a free-standing (001) film of 4 cation layers cut from antipolar orthorhombic (Pbca) Hf0.5Zr0.5O2, indexed on a 10.0 × 5.2 × 5.1 Å cell, Hf and Zr in alternate planes, bare
functional: r2SCAN+rVV10
remark: not checked against measurements
avg. cation Bader charge, cation layer no. 1 from surface, avg. of both faces: 2.59 e
avg. cation Bader charge, cation layer no. 2 from surface, avg. of both faces: 2.67 e

one Ag atom on free-standing monolayer h-BN with a single B vacancy, at 6% biaxial tension
functional: RPBE on r2SCAN+rVV10 geometries
remark: the same calculation in r2SCAN+rVV10 missed its lab check
binding energy at the global-minimum site with respect to the free atom, positive if bound: 3.21 eV
energy at the top of the pass-through barrier, relative to the atom far from the sheet: -2.36 eV
energy relative to an adatom on the pristine sheet at its deepest site: -3.40 eV
energy at the top of the pass-through path measured from the adatom state on the pristine monolayer: -2.55 eV

the reaction Hf(NH3)Br4* → Hf(NH3)Br3* + Br* on Hf/N-terminated HfN(100)
functional: rev-vdW-DF2
remark: the program warned about an electronic state
TS Hf···Br distance (bond cleavage): 3.65 angstrom
magnitude of the TS imaginary frequency with the slab atoms held fixed: 44 1/cm
net Bader charge of the adsorbate at the transition state: -1.05 e
ZPE correction to Ea,fwd: -0.01 eV

Nb(110) with 7.3 F/nm² on the terrace, etch step *NbF2 + *F → NbF3(g) (the Nb is an adatom, and takes F from the terrace), surface unit cell of 1.23 nm²
functional: rev-vdW-DF2//r2SCAN+rVV10
remark: not checked against measurements; a structure isn't fully relaxed; the open-shell product is less sure
desorption energy of the gas-phase product from its most stable adsorbed configuration found: 3.34 eV

fourth transition state in the aqueous cleavage of the Si-N bond of Si(NH2)3-N(SiH3)2 (a cluster model of silicon nitride) by acetic acid, 3 further explicit waters, etchant at 1 mol/L, associative path; at this point: Si-N breaks
functional: ωB97M-V/SMD//B3LYP-D4
WBI of the Si–N bond to the leaving group: 0.08
central Si atomic charge (IAO): 1.78 e
IAO partial charge of the leaving nitrogen atom: -1.40 e

a-SiO2, surface OH number density = 4.1 per nm², etch step (*O)3Si(OH) + HF(g) → (*O)2SiF(OH) + *OH (HF breaking the Si-O back bond, with a neighbouring group of the surface as the proton's relay), initial d(Si–O) = 1.59, 1.61, 1.64, 1.65 Å at one Si site, 1.45 nm² supercell
functional: ωB97M-V//r2SCAN+rVV10 with a CCSD(T) cluster correction
remark: r2SCAN+rVV10 missed its lab check on barriers; one patch of a glass that a learned potential made; one site of one small amorphous model; the surface is metastable, as it has a lower form
energy barrier from the adsorbed state: 1.12 eV
transition-state energy relative to the separated reactants: 0.44 eV
reverse activation energy: 1.69 eV

the reaction CH2CHCH2* + O* → CH2CHCH* + OH* on Ir(111)
functional: harmonic transition-state theory on r2SCAN+rVV10//rev-vdW-DF2
remark: the same calculation in rev-vdW-DF2 missed its lab check on barriers; a lower path, on which other bonds change too, may exist
log10(kf/s⁻¹) at 200 °C, per site at unit coverages: -1.8
log10(kf/s⁻¹) at 300 °C, per site at unit coverages: 0.7
log10(kf/s⁻¹) at 400 °C, per site at unit coverages: 2.5
log10 of the reverse rate coefficient in s⁻¹ per surface site at 300 °C, for unit coverages of the reacting species: 2.0

near-interface regular Hf–O bond, a-HfO2 on a-InGaZn4O7, 0.9 Å into the amorphous HfO2 from interface 1, total charge 0, reaction: Hf-O + H2 → Hf-H + H-O
functional: r2SCAN meta-GGA
remark: one path at one site in one model; not checked against measurements
reverse activation energy: 0.81 eV

H-terminated Ge(100)-(2×1) (one H per dimer atom), etch step (*Ge)GeH3 + H(g) → *Ge• + GeH4(g) (H• breaking the last Ge-Ge back bond; once the site has reacted with 2 H2), 1.28 nm² supercell
functional: r2SCAN+rVV10
remark: this method missed its lab check on barriers; no saddle was found; semilocal DFT tends to lower or remove radicals' barriers
barrier height above the first point on the reaction path: 0.00 eV
overall barrier height (greatest energy of any state above any preceding one, desorption steps included): 0.26 eV

gallium arsenide, B–vacancy complex (B_Ga–V_As), most favourable atomic arrangement for each defect charge
functional: r2SCAN meta-GGA
trace of the relaxation volume tensor for q = +1, EF at the VBM: -23.3 Å³
relaxation volume at charge +1, Fermi level at the bottom of the conduction band: -5.6 Å³
biaxial strain coefficient of the defect formation energy ((001) plane, tensile positive), lowest value over all orientations, charge state +1, Fermi energy at the valence-band edge: 95 meV/%
biaxial strain coefficient of the defect formation energy ((001) plane, tensile positive), highest value over all orientations, charge state +1, Fermi energy at the valence-band edge: 173 meV/%
strain sensitivity of the defect formation energy under [110] uniaxial tensile stress, signed minimum over orientations (q = +1, Fermi level at VBM): 6 meV/%
max ∂E_form/∂ε for [110] uniaxial stress, tension positive, maximum taken over orientations, charge state q = +1, εF = VBM: 164 meV/%

Zn:Hf0.5Zr0.5O2 in the non-polar Pbcn phase, with Zn on 3.12% of cation sites and compensating V_O on 1.56% of O sites, stress-free, Zr16Hf15ZnO63 SQS supercell, one configuration
functional: r2SCAN+rVV10
remark: not checked against measurements
pseudocubic lattice parameter, shortest axis: 4.978 angstrom
median of the three pseudocubic lattice parameters: 5.187 angstrom
long-axis lattice parameter of the pseudocubic cell: 5.633 angstrom

amorphous In-Ga-Zn oxide (In:Ga:Zn = 4:1:1), metal atom (of those within 4 Å) whose 1s level changes most at interstitial H (charge +1)
functional: HSE06 ΔSCF on r2SCAN geometries
remark: not checked against measurements; a learned potential made the glass; some sites aren't minima in HSE06; some sites include a lasting rearrangement of the glass
1-standard-deviation spread of the In 3d XPS chemical shift over the 13 sites at which that atom is indium: 0.29 eV

rutile TiO2 with 2 Al for Ti and 1 O vacancy in 16 formula units, lowest arrangement found, (101) film strained 50% of the way to the lattice of SnO2, space group P1, the ideal rutile cell's axes, single domain at 0 K and fixed strain
functional: r2SCAN+rVV10 with PBEsol's Born charges and ε∞
remark: this method missed its lab check; the rutile cell can't hold a distortion that may lower it; for one orientation of the dopants; seems to include a switch that may be irreversible; the cell is polar, so this may be a frozen ferroelectric's response; undoped rutile TiO2 comes out much too soft
through-thickness large-signal dielectric constant κ for a ±1 MV/cm field swing: 211
field-induced polarization perpendicular to the film at 1 MV/cm, for the stiffer field polarity: 9.50 μC/cm2
energy stored per unit volume at a through-thickness field of 1 MV/cm of the stiffer polarity: 4.37 J/cm³

an isolated pair of neutral Sr and Mo atoms, lowest electronic state found, spin-unrestricted
functional: scalar-relativistic r2SCAN
net number of unpaired electrons at 0.9 Å: 0.00
net number of unpaired electrons at 1 Å: 2
net number of unpaired electrons at 1.1 Å: 2
net number of unpaired electrons at 1.2 Å: 2
net number of unpaired electrons at 1.3 Å: 2
net number of unpaired electrons at 2 Å: 2

the reaction CH3CH2CH2CH2* → CH3CH2CH2CH* + H* on Si-terminated CoSi2(111)
functional: rev-vdW-DF2
TS C···H distance (bond cleavage): 1.74 angstrom
magnitude of the TS imaginary frequency with the slab atoms held fixed: 595 1/cm
net Bader charge of the adsorbate at the transition state: -0.88 e
ZPE correction to Ea,fwd: -0.15 eV

free-standing 2H-MoS2 monolayer with an Fe interstitial inside the layer
functional: HSE06 hybrid DFT
remark: the same atoms are lower as another defect; such values missed their lab check
(+2/+1) level relative to the valence band maximum: -0.33 eV
(+2/+1) level's depth below the conduction band minimum: 2.55 eV
vacuum-referenced (+2/+1) charge transition level: -6.70 eV
(+1/0) level relative to the valence band maximum: 1.22 eV
(+1/0) level's depth below the conduction band minimum: 1.00 eV
vacuum-referenced (+1/0) charge transition level: -5.16 eV

wurtzite Al0.75Sc0.25N with Ga on 8.33% of the cation sites, (0001) film at +2% biaxial strain, one quasi-random Al32Sc12Ga4N48 cell, uniform polarization reversal through the layered hexagonal structure
functional: DFT (PBEsol)
remark: not checked against measurements
polarization switching barrier: 145.4 meV per formula unit
relative energy of the reversed state (initial state = 0, dopants not redistributed): 4.1 meV per formula unit

gaseous (3-dimethylaminopropyl)dimethylindium (InMe2(dmp)), C atom (bonded to 2 H, C and In), free gas-phase molecule
functional: PBEsol ΔSCF on r2SCAN+rVV10 geometries
remark: its lab check passed, but lacked some of these elements
C 1s XPS binding energy on the vacuum scale with single-line experimental calibration: 288.95 eV
C 1s chemical shift referenced to the carbon atom bonded to 4 H in the free CH4 molecule: -1.89 eV

an O vacancy holding two H in amorphous In-Ga-Zn oxide (In:Ga:Zn = 2:1:2), 7 sampled sites that can trap electrons, Fermi level at the conduction band minimum
functional: DD-PBE0
remark: a learned potential made the glass; not checked against measurements
fraction of sites where charge state +2 has the lowest formation energy: 100 %

bixbyite indium oxide, Ga on the In site, indium site of S6 point symmetry, uncharged, [defect] = 1 × 10²⁶ m⁻³
functional: r2SCAN + T-matrix and Boltzmann transport
remark: this method missed its lab check
mean phonon-defect scattering rate at 0.5 THz (force-constant perturbation only): 0.0020 ns⁻¹
mean phonon-defect scattering rate at 1 THz (force-constant perturbation only): 0.033 ns⁻¹
mean phonon-defect scattering rate at 1.5 THz (force-constant perturbation only): 0.19 ns⁻¹
mean phonon-defect scattering rate at 2 THz (force-constant perturbation only): 0.75 ns⁻¹
mean phonon-defect scattering rate at 3 THz (force-constant perturbation only): 8.4 ns⁻¹
mean phonon-defect scattering rate at 4 THz (force-constant perturbation only): 8.4 ns⁻¹

surface reaction AlF3_ads → AlF2_ads + F_ads on single-crystal Mo(110)
functional: r2SCAN+rVV10//rev-vdW-DF2
remark: the same calculation in rev-vdW-DF2 missed its lab check
activation energy from the adsorbed reactant: 0.54 eV
transition-state energy relative to the gas-phase reactant: -1.74 eV

amorphous ternary oxide containing indium and zinc in a mole ratio of 1 to 3, O atom (neighbours Zn at 1.98 Å (which has 3 O), Zn at 2.06 Å (4 O), In at 2.16 Å (5 O), Zn at 2.21 Å (4 O); 1.69 Å from the defect) at an O vacancy (charge +1; the missing O was bonded to 1 In and 3 Zn; nearest metals Zn at 1.6 Å, In at 2.1 Å, Zn at 2.1 Å, Zn at 2.5 Å and Zn at 3.1 Å)
functional: HSE06 on r2SCAN geometries
remark: a learned potential made the glass; it may ionize in a larger cell; this form is never the stable one in HSE06
spin-up minus spin-down s-electron count in the atomic PAW sphere: 0.009 electrons
p contribution to the atom's net spin in its projector augmented-wave (PAW) sphere: 0.047 electrons

electron-attachment-induced fragmentation of vapor-phase ZrH2Cl into ZrHCl⁻ and neutral H
functional: r2SCAN-D4//ωB97X-D3(BJ)
remark: not checked against measurements; a structure keeps a stray imaginary mode
thermochemical reaction threshold ΔE(0 K): 2.05 eV

wurtzite Ga0.75Sc0.25N containing 8.33 at.% lanthanum relative to total cations, stress-free, Ga32Sc12La4N48 SQS supercell, one configuration
functional: r2SCAN meta-GGA
remark: the same calculation in r2SCAN+rVV10 missed its lab check
ion-clamped dielectric constant perpendicular to c: 6.05
ion-clamped dielectric constant parallel to c: 6.14